Simulation summary

With SevenNet-l3i5 (machine-learned potential), we obtain for Ag2Au2AsF (space group Fdd2) an average volume per atom of 18.9 Å³ per atom.